Calculated properties

## gaseous IrO2I2, name: diiododioxoiridium
G0W0@ωB97X-D3(BJ)//ωB97X-D3(BJ) results
remark: not checked against measurements
binding energy of the occupied level numbered 13 from the HOMO, degenerate sets counted once: 14.0 eV
binding energy of the occupied level numbered 14 from the HOMO, degenerate sets counted once: 14.5 eV
binding energy of the occupied level numbered 15 from the HOMO, degenerate sets counted once: 14.6 eV
binding energy of the occupied level numbered 16 from the HOMO, degenerate sets counted once: 14.6 eV
binding energy of the occupied level numbered 17 from the HOMO, degenerate sets counted once: 15.7 eV
binding energy of the occupied level numbered 18 from the HOMO, degenerate sets counted once: 16.0 eV

## amorphous In-Ga-Zn-O (In:Ga:Zn = 2:3:1), O atom (of a hydroxyl; neighbours In at 2.20 Å (which has 6 O), In at 2.24 Å (5 O), In at 2.26 Å (5 O); H at 0.980 Å; 0.98 Å from the defect) at interstitial H (charge +1; as a hydroxyl; nearest metals Zn at 2.5 Å, Ga at 2.6 Å, In at 2.6 Å, In at 2.7 Å and In at 2.7 Å)
r²SCAN results
remark: such values missed their lab check; a learned potential made the glass
electric quadrupole coupling constant C_Q of the O-17 nucleus: -5.28 MHz
quadrupole asymmetry parameter η: 0.21

## initially bare MgO(100) surface with O replaced by 2 Cl (5.7 per nm²), recoil ejection of Mg from the surface, PKA: Mg with 6 Mg–Cl bonds to the surface, depth from topmost atom: 1.42 Å, E_PKA = 11.52 eV, direction: outward normal, cell: 1.41 nm², temperature: 0 K, one trajectory
r2SCAN molecular dynamics results
ΔPE at 125.96 fs: 9.58 eV

## metal-ferroelectric-metal stack of (111)-oriented Pca2_1 Hf0.5Zr0.5O2 and Pt(111) electrodes at zero bias, 6 cation planes thick, ordered alloy, fcc Pt strained to fit the film, abrupt single-domain model, polarization counted from cubic fluorite, with 1/2 O removed and 1/2 N added for each outermost cation at its top interface, polarized toward the top interface
r2SCAN+rVV10 results
remark: the same calculation in HSE06 missed its lab check; an electrode reconstructed
electron injection barrier at the electrode from which the polarization points away: 2.37 eV
electron barrier Φ_e at the interface with positive bound polarization charge: 2.18 eV
hole injection barrier at the electrode from which the polarization points away: 2.22 eV
hole injection barrier at the electrode to which the polarization points: 2.42 eV

## Cu in Fm-3m, substitutional Ni-S pair (both on Cu sites), 4.40 Å pair in a 108-site cell, parent sites 4.37 Å apart, 2 host atoms common to both first shells
r²SCAN results
nearest S–Cu separation: 2.55 Å
S off-site displacement: 0.02 Å

## gas-phase dissociative ionization e⁻ + LaH(tBu)2 → LaH(tBu) + tBu⁺ + 2 e⁻
ωB97M-V//ωB97X-D3(BJ) results
remark: not checked against measurements
thermochemical threshold at 0 K: 9.12 eV

## protolytic elimination of HCl from Ti(CH3)Cl3 + N2H4 to form Ti(NH2NH)(CH3)Cl2 in the gas phase
PW6B95-D3(BJ)//ωB97X-D3(BJ) results
remark: the same calculation in ωB97M-V missed its lab check on transition metals' reaction enthalpies
ΔH_r(T = 298 K): 23.9 kJ mol⁻¹

## tetragonal SrTiO3 in I4/mcm, Mo on Ti's site, charge 0, spin 1, about C4h symmetry, nucleus: O with 1 Ti at 1.88 Å, 1 Mo at 2.02 Å and 4 Sr at 2.78 to 2.80 Å, 2.02 Å from the atom with the most spin, mean of 2 alike
PBEsol on HSE06 geometries results
remark: some of the distortion may be the host's own
isotropic hyperfine interaction with the oxygen-17 nucleus: 2.97 MHz
¹⁷O dipolar hyperfine coupling T (A∥ = a_iso + 2T): 0.80 MHz
e²qQ/h for ¹⁷O: -1.16 MHz
atomic spin population (Voronoi partitioning): 0.047 electrons

## RuAl in Pm-3m, random distribution of F on the Ru sublattice, concentration 12% on the ruthenium sublattice, 6.1 per 100 sites overall
PBEsol results
remark: many defects may have changed form on relaxing; not fully relaxed
mass density: 7.34 g/cm^3
volume change relative to the perfect crystal with the same number of lattice sites (uncertainty at least 0.5 percentage points): 1.2 %

## ordered Hf0.5Zr0.5O2 in Cmmm, Sr on the Zr site, atoms exchanged with reservoirs of the pure elements
r2SCAN with HSE06 band edges results
remark: not checked against measurements
defect formation energy at mid-gap: 4.36 eV
stable charge state q at midgap E_F: -2 e

## O-O-bond-conserving cleavage of the Si-N bond of Si(NHSiH3)2(NH2)-NH2 by anionic HO2⁻ in water (cluster model of silicon nitride), 3 additional explicit H₂O, etchant at 1 mol L⁻¹, associative reaction path
r2SCAN-D4/SMD//B3LYP-D4 results
remark: this method missed its lab check
complexation free energy at 25 °C (reactant complex minus separated reactants): 13.9 kJ mol⁻¹
activation free energy from the separated reactants to the first transition state (Si–O bond formation) at 25 °C: 33.7 kJ mol⁻¹
ΔG of the first intermediate (adduct) vs. separated reactants at 25 °C: 20.5 kJ mol⁻¹
Gibbs free energy of the second transition state (H transfer) relative to the separated reactants at 25 °C: 25.5 kJ mol⁻¹
Gibbs free energy of the second intermediate (adduct) relative to the separated reactants at 25 °C: 3.9 kJ mol⁻¹
ΔG(separated reactants → adduct IM3) at 25 °C: 8.5 kJ mol⁻¹

## monoclinic Ga2O3, Ir on the Ga site, charge +1, spin 1/2, on the Ga site with 6 O at a mean 2.00 Å, about Cs symmetry, nucleus: Ga with 4 O at 1.82 to 1.91 Å, 3.36 Å from the atom with the most spin
DD-PBE0 on HSE06 geometries results
remark: the isotropic part lacks core polarization
gallium-69 contact hyperfine constant: 30.5 MHz
Ga-69 dipolar hyperfine constant A_dip (A∥ = A_iso + 2A_dip): 3.11 MHz

## layer of atomic O on the Si-terminated MnP-type RhSi(011) surface, b < a < c, O coverage 10.1 nm⁻²
RPBE on rescaled rev-vdW-DF2 geometries results
remark: the same calculation in rev-vdW-DF2 missed its lab check on pure metals; the layer reconstructs the surface, and other reconstructions may be lower; metastable, as a structure with a displaced host atom lies over 1 eV lower
reaction energy per O atom for H2O(g) → O* + H2(g), negative if exothermic: 0.12 eV

## α-cristobalite SiO2(101) with 4.9 single silanols per nm², C atom (in C2H9N2Si; bonded to 3 H and N; one of 2 alike) of the adsorbed product of the step O-SiH(NMe2)2* + NH3 → O-SiH(NH2)(NMe2)* + HNMe2 (earlier: SiH(NMe2)3 binds at O-H and loses NMe2 as HNMe2), coverage 0.61 per nm²
r2SCAN ΔSCF on r2SCAN+rVV10 geometries results
remark: its lab check passed, but had no case like this; the product may have lower forms
E_B(C 1s) (adsorbate-free surface E_vac = 0, calibrated to one experimental line): 291.13 eV

## elementary step Mo((CH3)3CN)2(N(CH3)2)2(ads) → Mo((CH3)3CN)2(CH3NCH2)(N(CH3)2)(ads) + H(ads) on CH3-precovered Mo(110) (5.7 CH3 nm⁻²), A = 1.75 nm²
rev-vdW-DF2 results
remark: getting through the layer probably has a higher barrier
TS C···H distance (bond cleavage): 1.54 Å
ν_imag of the transition state (magnitude, slab frozen): 764 1/cm
net Bader charge of the adsorbate at the transition state: -1.50 e
ZPE correction to the forward barrier: -0.06 eV

## amorphous In-Ga-Zn-O (In:Ga:Zn = 3:2:1), O atom (bonded to 1 In and 3 Ga at 1.90 to 2.22 Å), defect-free, melt-quenched sample 4
r2SCAN with semicore states results
remark: such values missed their lab check; a learned potential made the glass
electric quadrupole coupling constant C_Q of the O-17 nucleus: 3.89 MHz